Calculations on the (001) surface of CrB-type CaSi (Cmcm) (11.7 Å film) with GGA-PBE yield a mean distance to the nearest neighbour of 2.745 Å, a distance between the film's outermost nuclei of 10.22 Å and a shortest distance between two atoms of 2.382 Å. Calculations on the (11-20) GaSbP6 surface (R3m, #160) (slab thickness = 14.5 Å) with GGA-PBEsol yield a mean distance to the nearest neighbour of 2.298 Å, a distance between the film's outermost nuclei of 14.02 Å and a shortest distance between two atoms of 2.184 Å. Calculations on the (110) TaNbC2 surface (P4/mmm, #123) (slab thickness = 8.9 Å) with GGA-PBEsol yield a mean distance to the nearest neighbour of 2.127 Å, a distance between the film's outermost nuclei of 6.756 Å and a shortest distance between two atoms of 2.039 Å. With GGA-PBEsol, we obtain for a (100) film of Co4Pd3 (film thickness ~10 Å, {211}-oriented with respect to the parent cubic axes, Pt in place of the outermost Pd) a mean distance to the nearest neighbour of 2.463 Å, a height between the outermost atoms of 9.717 Å and a distance from a replaced site to the nearest atom of the rest of the film of 2.559 Å. Calculations on the (110) Ta3MoCo2 surface (Fmm2, #42) (slab thickness = 4.3 Å) with GGA-PBE yield a mean distance to the nearest neighbour of 2.494 Å, a distance between the film's outermost nuclei of 2.949 Å and a shortest distance between two atoms of 2.463 Å. With r²SCAN, we obtain for the (001) ThPd surface (Pnma, #62) (slab thickness = 8.7 Å) a mean distance to the nearest neighbour of 2.886 Å, a distance between the film's outermost nuclei of 7.273 Å and a shortest distance between two atoms of 2.846 Å. With DFT-LDA, we obtain for the (001) Sc2AlN3 surface (Cmcm, #63) (slab thickness = 4.3 Å) a mean distance to the nearest neighbour of 2.033 Å, a distance between the film's outermost nuclei of 2.261 Å and a shortest distance between two atoms of 1.966 Å. Calculations on the (001) surface of NbV2Si6 (C222) (6.5 Å film) with GGA-PBE yield a mean distance to the nearest neighbour of 2.521 Å, a distance between the film's outermost nuclei of 4.486 Å and a shortest distance between two atoms of 2.446 Å. With r²SCAN+D3(BJ), we obtain for a sheet of WMoTe4 (Cm) (4 layers) a mean distance to the nearest neighbour of 2.719 Å, a height between the outermost atoms of 24.89 Å and a mean spacing of the layers of 7.099 Å. Calculations on the (100) SrNi2Ge2 surface (I4/mmm, #139) (slab thickness = 6.3 Å) with GGA-PBE yield a mean distance to the nearest neighbour of 2.496 Å, a distance between the film's outermost nuclei of 4.588 Å and a shortest distance between two atoms of 2.269 Å. With PBE+D3(BJ), we obtain for a sheet of Mo2S3Se (C2/m) (1 layer) a mean distance to the nearest neighbour of 2.421 Å, a height between the outermost atoms of 3.294 Å, a lattice constant a of 3.184 Å and a lattice constant b of 5.510 Å. With PBE+D3(BJ), we obtain for a sheet of HfSTe (P3m1) (2 layers) a mean distance to the nearest neighbour of 2.653 Å, a height between the outermost atoms of 9.497 Å and a mean spacing of the layers of 6.263 Å. With PBE+D3(BJ), we obtain for a sheet of skippenite (Bi2Se2Te) (layer number N = 1) a mean distance to the nearest neighbour of 2.941 Å, a height between the outermost atoms of 7.320 Å and a lattice constant a of 4.200 Å. Calculations on a (0001) film of TaGe2 (≈9 Å thick, Ge → Al substitution at the outermost Ge sites) with GGA-PBEsol yield a mean distance to the nearest neighbour of 2.636 Å, a height between the outermost atoms of 7.022 Å and a distance from a replaced site to the nearest atom of the rest of the film of 2.726 Å. Calculations on a (100) film of GeTe (about 12 Å thick, with Pb for the outermost Ge) with DFT-LDA yield a mean distance to the nearest neighbour of 2.933 Å, a height between the outermost atoms of 10.51 Å and a distance from a replaced site to the nearest atom of the rest of the film of 3.123 Å. Calculations on the (110) Fe5CoNi4 surface (P2/m, #10) (slab thickness = 4.3 Å) with GGA-PBEsol yield a mean distance to the nearest neighbour of 2.351 Å, a distance between the film's outermost nuclei of 3.504 Å and a shortest distance between two atoms of 2.324 Å. Calculations on a sheet of Sn5Ge5H4 (outermost H replaced by F) with GGA-PBE yield a mean distance to the nearest neighbour of 2.212 Å, a height between the outermost atoms of 11.72 Å and a distance from a replaced site to the nearest atom of the rest of the film of 1.775 Å. With GGA-PBEsol, we obtain for the (0001) In surface (P63/mmc, #194) (slab thickness = 5.4 Å) a mean distance to the nearest neighbour of 3.302 Å, a distance between the film's outermost nuclei of 2.750 Å and a shortest distance between two atoms of 3.302 Å. Calculations on a sheet of InS (C2/m) (2 layers) with PBE+D3(BJ) yield a mean distance to the nearest neighbour of 2.555 Å, a height between the outermost atoms of 7.384 Å and a mean spacing of the layers of 4.342 Å. With GGA-PBE, we obtain for a (100) film of Fe2Ni3 (film thickness ~7 Å, {211}-oriented with respect to the parent cubic axes, Co in place of the outermost Ni) a mean distance to the nearest neighbour of 2.431 Å, a height between the outermost atoms of 6.236 Å and a distance from a replaced site to the nearest atom of the rest of the film of 2.387 Å. Calculations on the (100) Ti3MoSi2C6 surface (C2, #5) (slab thickness = 9.7 Å) with r²SCAN yield a mean distance to the nearest neighbour of 1.900 Å, a distance between the film's outermost nuclei of 8.185 Å and a shortest distance between two atoms of 1.813 Å. With GGA-PBEsol, we obtain for the (001) surface of tetragonal WSi2 (I4/mmm) (11.7 Å film) a mean distance to the nearest neighbour of 2.556 Å, a distance between the film's outermost nuclei of 10.27 Å and a shortest distance between two atoms of 2.527 Å. Calculations on the (11-20) CdZnSeTe surface (R3m, #160) (slab thickness = 12.7 Å) with DFT-LDA yield a mean distance to the nearest neighbour of 2.507 Å, a distance between the film's outermost nuclei of 11.64 Å and a shortest distance between two atoms of 2.397 Å. With GGA-PBEsol, we obtain for the (10-10) TaSiC2 surface (P63mc, #186) (slab thickness = 8.3 Å) a mean distance to the nearest neighbour of 1.923 Å, a distance between the film's outermost nuclei of 7.015 Å and a shortest distance between two atoms of 1.840 Å.